First-principles data

| Formula | Case | Theory | Remark | Desorption energy of the gaseous product [eV] |
|---|---|---|---|---|
| hydroxylated α-cristobalite SiO2(101) with 4.9 single silanols per nm² | etch step (*O)3SiF + HF(g) + NH3(g) → (*O)2SiF2 + *OH + NH3(g) (HF breaking the Si-O back bond, with NH3 as the proton's relay), in-plane supercell area: 1.63 nm2 | HSE06-D3(BJ)//r2SCAN+rVV10 | not checked against measurements; a better way to the gas may need less | 0.62 |